Computed values

Crystal	Symmetry	System	Method	Remark	Result
trigonal Pb5SnS5Te	P3m1	-1% equibiaxial strain in (0001)	r²SCAN+rVV10	-	strain energy per atom 1.314 meV per atom; average in-plane stress (tensile positive) -0.693 GPa
W5Mo4	I4/mmm	+1.5% uniaxial strain along [110]	EAM (force field)	-	strain energy per atom 4.009 meV per atom; uniaxial stress (+ tensile, − compressive) 5.423 GPa
BeO	P42/mnm	-1% biaxial strain in the (001) plane	Tersoff (force field)	-	strain energy per atom 3.026 meV per atom; average in-plane stress (tensile positive) -6.200 GPa
tetragonal TiAu2	I4/mmm	-0.75% equibiaxial strain in (110)	MACE-MPA-0 (machine-learned potential)	-	strain energy per atom 2.330 meV per atom; average in-plane stress (tensile positive) -2.930 GPa
tetragonal In5P2As3	I-4m2	-0.8% equibiaxial strain in (110)	PET-OMat-S (machine-learned potential)	-	strain energy per atom 0.909 meV per atom; average in-plane stress (tensile positive) -0.638 GPa
Ga5PAs4	Imm2	+3% biaxial strain in the (001) plane	GFN1-xTB (tight binding)	-	strain energy per atom 10.71 meV per atom; average in-plane stress (tensile positive) 2.333 GPa
stannite Cu2HgSnSe4	I-42m	+1% equibiaxial strain in (001)	r²SCAN	-	strain energy per atom 0.820 meV per atom; average in-plane stress (tensile positive) 0.591 GPa
tetragonal RbCl2	I4/mmm	+3% (110) biaxial strain, out-of-plane dimension fixed	PET-MAD-S 1.6 (machine-learned potential)	-	strain energy per atom 5.601 meV per atom; average in-plane stress (tensile positive) 0.782 GPa
Ti3W3Al2C4	P3m1	+1.6% uniaxial strain along [0001], other dimensions held	MACE-MPA-0 (machine-learned potential)	-	strain energy per atom 4.184 meV per atom; uniaxial stress (+ tensile, − compressive) 6.764 GPa
tetragonal Pb4CdS3Se2	I4/mmm	ε_[001] = -2.4%, uniaxial	PBEsol	-	strain energy per atom 6.804 meV per atom; uniaxial stress (+ tensile, − compressive) -3.618 GPa
orthorhombic AuIn	Pnma	ε_[100] = +3.6%, uniaxial	MACE-MPA-0 (machine-learned potential)	-	strain energy per atom 1.539 meV per atom; uniaxial stress (+ tensile, − compressive) 0.637 GPa
K2NiF4-type La2NiO4	-	-1% equibiaxial strain in (001)	PBEsol	doubtful	strain energy per atom 1.939 meV per atom; average in-plane stress (tensile positive) -1.781 GPa
orthorhombic Ir6NiRu	Cmmm	+1.2% equibiaxial strain in (001)	r²SCAN	-	strain energy per atom 8.577 meV per atom; average in-plane stress (tensile positive) 8.354 GPa
Mo2WPt6Cu3	Cmmm	-1% biaxial strain in the (001) plane	EAM (force field)	-	strain energy per atom 1.095 meV per atom; average in-plane stress (tensile positive) -1.242 GPa
MnAu6Ag2	C2/m	+2.4% biaxial strain in the (100) plane, other dimensions held	PET-OMat-S (machine-learned potential)	-	strain energy per atom 14.70 meV per atom; average in-plane stress (tensile positive) 5.237 GPa
orthorhombic Ba2HgAs2	Cmc21	-2.4% (001) biaxial strain, out-of-plane dimension fixed	r²SCAN	doubtful: two programs disagree under PBEsol	strain energy per atom 12.45 meV per atom
palmierite-type Sr3V2O8	-	ε_[1-100] = +1.5%, uniaxial	r²SCAN	-	strain energy per atom 0.820 meV per atom; uniaxial stress (+ tensile, − compressive) 1.389 GPa
monoclinic Cu2Al9	P21/c	[010]–[100] shear strain: +2.25%	r²SCAN	doubtful	strain energy per atom 0.672 meV per atom
orthorhombic Cs2PdS2	Cmc21	-3.6% (100) biaxial strain, out-of-plane dimension fixed	HSE06	doubtful: two programs disagree under PBEsol	strain energy per atom 19.61 meV per atom
tetragonal Al2Te3	I41md	+3.6% [110] uniaxial strain, lateral dimensions fixed	SG4	-	strain energy per atom 4.381 meV per atom; uniaxial stress (+ tensile, − compressive) 1.185 GPa
RhPt2Cu4Ni	I4/mmm	-1% biaxial strain in the (001) plane	PET-OMat-S (machine-learned potential)	-	strain energy per atom 1.199 meV per atom; average in-plane stress (tensile positive) -1.504 GPa
trigonal Sr3Al3Si2SbO14	P321	-0.75% equibiaxial strain in (0001)	r²SCAN	-	strain energy per atom 1.016 meV per atom; average in-plane stress (tensile positive) -1.430 GPa
tetragonal Y4Au3Zn	P4/mmm	-3% equibiaxial strain in (001)	PBEsol	doubtful	strain energy per atom 14.54 meV per atom
monoclinic SiSe2	P21/c	ε_[010] = -3%, uniaxial	r²SCAN	-	strain energy per atom 1.628 meV per atom; uniaxial stress (+ tensile, − compressive) -0.655 GPa